According to r²SCAN+rVV10, Cd2Zr3Se8 [R-3m, no. 166] has a net magnetic moment of 0.00 μB per atom.

According to r²SCAN, GaRhCl6 [C2/c, no. 15] has a net magnetic moment of 0.00 μB per atom.